Calculated properties

At the VASP (PBE) level, the CN-functionalized silicon face of +1%-strained 3C-SiC(111) (remark: counted from the hydrogen-terminated face) shows an added surface stress of -2.87 N/m.